According to PBEsol, a (100)-oriented CeAu4Zn2 surface in I4/mmm (10.4 Å thick film) (remark: doubtful) has a density of states within about 0.2 eV of the Fermi level of 1.903 states/eV per atom.
According to r2SCAN+rVV10, a neutral Ti vacancy defect in TiV2 in Fd-3m (24-atom supercell) has a density of states within about 0.4 eV of the Fermi level of 1.397 states/eV per atom.
At the PBEsol level, Sn4Pb3GeSe2Te6 in Pm shows an energy of mixing from Sn2Ge2SeTe3 and Sn2Pb2SeTe3 in the R3m structure of 8.484 meV/atom.
According to HSE06, In replacing Ca in CaRuO3 in P6_322 (substituted fraction x = 1/6) (remark: doubtful: the cell isn't fully relaxed) has a substitution energy of 2.7 eV.
According to PBEsol, a (001)-oriented B19 WIr surface in Pmma (9.6 Å thick film) has a surface energy of 2.9 J/m2.
According to EV93, a (001)-oriented anticotunnite Li2O surface (8.7 Å thick film) has a calculated band gap of 2.2 eV. Experimentally, bulk Li2O (Fm-3m) has a band gap of 8.0 eV (single crystal).
According to rev-vdW-DF2, Bi replacing Sb in La2CuSbS5 in Ima2 (substituted fraction x = 1/4) (remark: doubtful: it includes the strain energy of another functional's geometry) has a substitution energy of 0.0 eV.
According to LC-ωPBE, Mg4N2HF in Imma has a median energy of the optical transitions of 13.87 eV.
According to r2SCAN+rVV10, a (110)-oriented RhNi3Al4 surface in P4/mmm (10.2 Å thick film) has a calculated band gap of 0.0 eV.
According to r2SCAN, K3AgF4 in P63/mmc (remark: doubtful: the cell and its end members may not have kept one structure) has an energy of mixing from AgF and KF in the P63/mmc structure of 28.85 meV/atom.
At the HSE06 level, a (110)-oriented Pd4Te surface in P-42_1c (7.6 Å thick film) shows a work function of 4.6 eV.
According to BEEF-vdW, CaPd4Al6 in P-6m2 has a density of states within about 0.4 eV of the Fermi level of 0.350 states/eV per atom.
At the PBEsol level, Ag replacing Ir in Ca2RuIrSn4 in Amm2 (substituted fraction x = 1/4) shows a density of states within about 0.4 eV of the Fermi level of 0.455 states/eV per atom.
According to r2SCAN, Y5NiSe4 in I4/m has a lattice constant a of 9.078 Å and a lattice constant c of 5.793 Å.
At the HSE06 level, S replacing P in Zr4CuP in P4/mcc (substituted fraction x = 1/4) shows a density of states within about 0.4 eV of the Fermi level of 0.644 states/eV per atom.
At the PET-MAD-S 1.6 (machine-learned potential) level, neutral N at an interstitial site in Ti2WGe2 in P4/mbm (30-atom supercell, elemental reference states) shows a formation energy of -1.4 eV.